- adsorbate-free Mo (110) facet, surface Mo atom (bonded to 10 Mo, and to Cl and Ta of the adsorbate; 0.1 Å above the adsorbate-free surface's top heavy atom; one of 2 alike) beside the adsorbed product of the step TaCl5 → TaCl4* + Cl*, at a coverage of 0.89/nm²: r²SCAN+rVV10 (remark: the product may have lower forms) shortest bond length Mo-Mo 2.65 Å, longest bond length Mo-Mo 3.18 Å, bond length Mo-Cl (to the adsorbate) 2.58 Å, bond length Mo-Ta (to the adsorbate) 3.22 Å